crystal  space group  case  functional  remark  result
decomposition of adsorbed Al(N(CH₃)₂)2Cl to adsorbed Al(N(CH₃)₂)2 and adsorbed Cl on NiAl(110) terminated by both Al and Ni  -  -  r2SCAN+rVV10//rev-vdW-DF2  this method puts whole depositions too far uphill  reaction energy (each species adsorbed separately) 0.65 eV
a 5-atom Au cluster on monolayer WS2  -  lowest form found, unreacted with the surface  rev-vdW-DF2  the same calculation in r2SCAN+rVV10 missed its lab check; a cluster changed between flat and heaped in this method; the flat form isn't level  binding energy per atom against isolated adatoms (positive if bound) 1.25 eV; energy to detach one atom as an isolated adatom 1.25 eV; energy per atom relative to the bulk metal 1.29 eV; binding energy per atom against free atoms (positive if bound) 2.08 eV; energy to split into adsorbed clusters of 3 and 2 atoms 1.28 eV
t-HfO₂ (100) slab in vacuum (P42/nmc, 8 cation layers)  -  clean (2×1) slab, indexed to a 3.6 Å × 3.6 Å × 5.2 Å cell  r2SCAN+rVV10  not checked against measurements; the film left that phase as it relaxed, and what it became depends on the search  excess energy per surface area (mean of both faces, relative to the crystal) 1.642 J/m²; energy relative to the bulk monoclinic (P21/c) phase 598.7 meV per cation; magnitude of the difference between its faces' vacuum levels 0.00 eV
NiCl₂ bulk phase  R-3m  etch reaction NiCl2(s) + THF(g) → NiCl2(THF)(g)  rev-vdW-DF2//r2SCAN+rVV10  only r2SCAN+rVV10 has a lab check's verdict  overall reaction energy per atom removed 1.31 eV
methylated amorphous SiO2 (a model of SiOCH), with 2.8 Si-CH3 and 1.4 OH per nm², carrying the product of O-H* + MoO2Br2 → O-MoO2Br* + HBr  -  reaction MoO2Br* + H2 → MoHOBr(OH)*, 1.45 nm² cell, gas at 10 Pa  transition-state theory on optB88-vdW//r2SCAN+rVV10  not checked against measurements; one patch of a glass that a learned potential made; the product can fall back, so it assumes a further step that takes 1 s; the slab may have a lower form; with estimated vibrations  log10 of the net rate per site in s⁻¹, ignoring competing reactions (150 °C) -19.7; log10 of the net rate per site in s⁻¹, ignoring competing reactions (250 °C) -18.1; log10 of the net rate per site in s⁻¹, ignoring competing reactions (350 °C) -17.1; log10 of the net rate per site in s⁻¹, ignoring competing reactions (450 °C) -16.3
single Hf adatom on a freestanding 1T-SnS₂ monolayer  -  -  r2SCAN+rVV10  -  most stable charge with Fermi level in mid gap 1 e
MoO₂ on Mo(321) with 16.2 preadsorbed Si atoms per nm²  -  surface cell area 1.11 nm²  RPBE//rev-vdW-DF2  the same calculation in rev-vdW-DF2 missed its lab check on clean surfaces; the surface itself rearranges  adsorption energy (negative if bound) -4.70 eV; change in adsorption energy from the clean surface (positive if weaker) 1.49 eV
a-In–Ga–Zn–O with cation ratio In:Ga:Zn = 2:1:1  -  O atom (bonded to 4 In; 3.96 Å from the defect) at interstitial H (charge +1; as a hydroxyl; nearest metals Zn at 2.5 Å, In at 2.5 Å, In at 2.6 Å, Ga at 2.7 Å and In at 3.1 Å)  HSE06 on r2SCAN geometries  such values missed their lab check; a learned potential made the glass  quadrupole coupling C_Q of ¹⁷O -1.94 MHz
polar orthorhombic (Pca21) ZrO₂ with Mg on 3.12% of the cation sites and compensating vacancies on 1.56% of the O sites  -  single-domain (111) epitaxial film at -3% in-plane biaxial strain, single Zr₃₁MgO₆₃ SQS, 1 ∥ long axis, 3 ∥ polarization defined relative to the fluorite phase  LDA  not checked against measurements  elastic constant C11 435 GPa; elastic constant C22 398 GPa; elastic constant C33 354 GPa; elastic constant C23 135 GPa; elastic constant C13 155 GPa; elastic constant C12 198 GPa
amorphous Al2O3 with 7.2 F per nm²  -  reaction Al(NMe2)2* + F* + Ga(NMe2)3(g) → Al(NMe2)3* + GaF(NMe2)2(g) at a top Al atom (originally bonded to 2 O and 2 F), 1.11 nm² cell  ωB97M-V//r2SCAN+rVV10  not checked against measurements; a state may be metastable; one patch of a glass that a learned potential made; the surface is metastable, as it has a lower form  reaction energy of the ligand's uptake 0.20 eV
bare Cu(111) slab  -  reaction C6H4N3* + H2O → benzotriazole + OH* at a full inhibitor layer of benzotriazole (bound by benzotriazole → C6H4N3* + ½ H2; 4.7 per nm²), 1.48 nm² supercell  RPBE//r2SCAN+rVV10  r2SCAN+rVV10 missed its lab check on layers' densities and losses; includes a rearrangement of the surface  activation barrier (from the adsorbed state) -0.02 eV
AbA/CaC/AcA/CaC/AbA-stacked 5-layer WSe₂  -  stacking listed bottom to top, anions in uppercase  rev-vdW-DF2 with spin-orbit coupling  not checked against measurements  mean electrostatic potential at layer 2's atoms minus layer 1's (from the bottom) 60.1 mV; mean electrostatic potential at layer 3's atoms minus layer 2's (from the bottom) 0.5 mV; mean electrostatic potential at layer 4's atoms minus layer 3's (from the bottom) -0.5 mV; mean electrostatic potential at layer 5's atoms minus layer 4's (from the bottom) -60.1 mV
amorphous InGaZnO4 (cooled at 270 K/ps)  -  In atom (with a share of the trapped electrons; neighbours O at 2.08, 2.14, 2.26, 2.31 and 2.51 Å; nearest metal Zn at 2.89 Å; 1.88 Å from the defect) at an O vacancy (charge 0; the missing O was bonded to 2 In and 2 Zn; nearest metals Zn at 1.5 Å, Zn at 1.9 Å, In at 1.9 Å, In at 2.4 Å and Ga at 3.5 Å)  LAK on r2SCAN geometries  such values missed their lab check, which had only other elements; a learned potential made the glass  quadrupole coupling C_Q of ¹¹⁵In 310 MHz; field-gradient asymmetry η 0.69
decomposition of adsorbed cyclo[CH(SiCl₃)CHCHCHCH] to adsorbed cyclo[CH(SiCl₂)CHCHCHCH] and adsorbed Cl on Si-terminated tetragonal MoSi₂(112)  -  -  harmonic transition-state theory on r2SCAN+rVV10//rev-vdW-DF2  the same calculation in rev-vdW-DF2 missed its lab check on barriers  log10 of the forward rate constant in s⁻¹ (200 °C) -5.6; log10 of the forward rate constant in s⁻¹ (300 °C) -2.1; log10 of the forward rate constant in s⁻¹ (400 °C) 0.4; log10 of the reaction probability per collision from the gas (300 °C) -4.1
SiMe3Cl adsorbed on hydroxylated rutile SnO2(110), with 4.7 terminal OH and 4.7 bridging OH per nm²  -  intact molecule, surface coverage 0.78 nm^-2  HSE06-D3//r2SCAN+rVV10  not checked against measurements; depends on the slab's thickness  adsorption energy (negative if bound) -0.54 eV
aqueous Si(OPO(OH)2)(OSiH3)2-OSiH3  -  reactant state, dash marks the bond to be attacked  ωB97M-V/SMD//B3LYP-D4  -  Si-O Wiberg bond order (bond to the leaving group) 0.76; intrinsic atomic orbital charge on the central Si 1.96 e; intrinsic atomic orbital charge on the leaving O -1.01 e; HOMO energy -11.178 eV; LUMO energy (may be a diffuse state) 0.630 eV
slab of Pca2_1 ZrO₂(111) in contact on both sides with the (111) surface of short-circuited platinum electrodes  -  thickness 6 cation planes, fcc-Pt strained in plane to the ferroelectric, atomically sharp interfaces, monodomain, polarization with respect to the cubic fluorite phase  HSE06 band edges on the r2SCAN+rVV10 line-up  this method missed its lab check  electron barrier (interface that the polarization points away from) 2.68 eV; electron barrier (interface that the polarization points toward) 2.59 eV; hole barrier (interface that the polarization points away from) 2.84 eV; hole barrier (interface that the polarization points toward) 2.92 eV
rhombohedral LAO  -  V_La defect, global-minimum configuration found for each charge state  HSE  rough, as the host's stress is far from linear; not checked against measurements  pressure coefficient of the transition level's height above the valence band (-2/-3) 1 meV/GPa; pressure coefficient of the transition level's depth below the conduction band (-2/-3) -10 meV/GPa
wurtzite GaN with Y on 8.33% of the cation sites  -  (0001) film at -1% biaxial strain, one quasi-random Ga44Y4N48 cell, single domain  r2SCAN+rVV10  not checked against measurements  piezoelectric constant e33 0.96 C/m²; piezoelectric constant e31 -0.60 C/m²; piezoelectric constant e15 -0.39 C/m²; piezoelectric constant e31,f of a clamped film -0.91 C/m²
otherwise Cl-covered Si(001) with a (2×1) reconstruction  -  reaction SiH4(g) → SiH3* + H* (dissociative adsorption) at the two atoms of one dimer (bare Si and bare Si), 2.36 nm² surface cell  transition-state theory on r2SCAN+rVV10  this method missed its lab check on barriers  log10 of the rate constant of crossing the barrier in s⁻¹ (from the adsorbed state, 800 °C) 11.3; log10 of the rate constant of crossing the barrier in s⁻¹ (from the adsorbed state, 1000 °C) 11.4
bare WC(0001), ending in W  -  reaction SiMe3(NMe2) → C5H14NSi* + H* (by C-H scission; SiMe3(NMe2) = (dimethylamino)trimethylsilane), 0.88 nm² cell  optB88-vdW//r2SCAN+rVV10  r2SCAN+rVV10 missed its lab check on barriers  transition-state energy (relative to the separated reactants) -0.79 eV
cubic indium(III) phosphide  F4̄3m  Clᵢ defect  G0W0 from r2SCAN + r2SCAN+rVV10 relaxation energies  a lower state may be missing; not converged with the cell's size; not checked against measurements  transition level above valence band (+1/-1) 1.00 eV
β-Si3N4  P63/m  B on Si's site next to P on Si's site, in its lowest form at each charge  r²SCAN  its two charges lie on unlike sites or axes; one charge would lose its carrier to a band; not checked against measurements  transition level above valence band (+1/0) -0.14 eV; pressure coefficient of the transition level's height above the valence band (+1/0) -1 meV/GPa; pressure coefficient of the transition level's depth below the conduction band (+1/0) 16 meV/GPa
Si₃H₈ on Br-covered, Si-terminated TiSi₂(111) (C54 phase, Br coverage 8.8 nm⁻²)  -  surface cell area 1.36 nm²  optB88-vdW//rev-vdW-DF2  the same calculation in rev-vdW-DF2 missed its lab check on clean surfaces; the surface itself rearranges; the layer rearranges into a lower form than its reference; it may split as it lands; the search may have missed a lower arrangement of the layer; may include a further rebuilding of the surface; the layer is metastable  adsorption energy (negative if bound) -0.44 eV
AlN (aluminum nitride)  F4̄3m  (111) nanotwin three interplanar spacings thick, both interfaces combined  PBEsol on r2SCAN geometries  -  step in an electron's potential energy across the fault (going towards the cation face) 0.477 eV
clean Ru(0001) vs. amorphous HfO₂ with 6.7 OH/nm²  -  initial uptake of HfCl4 after the inhibitor C6H6 (100 Pa; a layer with a one-molecule gap in each cell wherever it stays), at 10 Pa precursor  transition-state theory on rev-vdW-DF2//r2SCAN+rVV10 (no better than guessing on published processes)  this method missed its lab check on sticking probabilities; first steps on ideal surfaces, not a film's selectivity; one patch of a glass that a learned potential made; this approach missed its lab check on selectivity; uptake on HfO2 may be too high; uptake on Ru(0001) may be too high  log10 of the uptake rate on Ru(0001) over that on HfO2 (150 °C) 0.0
amorphous In₂O₃  -  O atom (bonded to 4 In; 3.43 Å from the defect) at an O vacancy (charge 0; the missing O was bonded to 3 In; nearest metals In at 1.8 Å, In at 1.8 Å, In at 2.5 Å, In at 3.4 Å and In at 3.7 Å)  HSE06 on r2SCAN geometries  such values missed their lab check; a learned potential made the glass  quadrupole coupling C_Q of ¹⁷O -2.92 MHz
gas-phase dissociative ionization e⁻ + BMe2(NH2) → BMe(NH2) + CH3⁺ + 2 e⁻  -  -  ωB97M-V//ωB97X-D3(BJ)  not checked against measurements  thermochemical threshold energy at 0 K 14.24 eV
Co  P63/mmc  -  r2SCAN on rescaled PBEsol geometries  not checked against measurements  bulk ballistic conductance per area at 300 K (along [2-1-10]) 1.06 ×10¹⁵ S/m²
polar orthorhombic (Pca21) ZrO2 with Gd on 3.12% of the cation sites, Sc on 3.12% of the cation sites and compensating vacancies on 1.56% of the O sites  -  stress-free, one quasi-random Zr30GdScO63 cell, uniform polarization reversal with the polar and spacer layers swapping roles  HSE06 on r2SCAN+rVV10 geometries  4f levels left out  calculated band gap (at the transition state) 5.2 eV
a-In–Ga–Zn–O with cation ratio In:Ga:Zn = 2:1:3  -  O atom (of those within 4 Å) whose 1s level changes most at interstitial H (charge -1)  r2SCAN ΔSCF  not checked against measurements; a learned potential made the glass; some sites aren't minima in HSE06; some sites include a lasting rearrangement of the glass; most sites probably have a lower form  scatter (1σ) of the core-level O 1s binding-energy shift (over 8 sites) 0.27 eV
polar orthorhombic (Pca21) ZrO2  -  clamped to the polar phase's (001) plane at +3% biaxial strain, in its own lowest orientation  r2SCAN+rVV10  not checked against measurements  shortest edge of the pseudocubic cell 4.970 Å; middle edge of the pseudocubic cell 5.213 Å; longest edge of the pseudocubic cell 5.429 Å